Sr3VSe5 [Pnma] by r2SCAN+D4 -> bulk modulus 42 GPa
AlAsBeGaSbTe [No. 156] by r2SCAN+rVV10 -> bulk modulus 63 GPa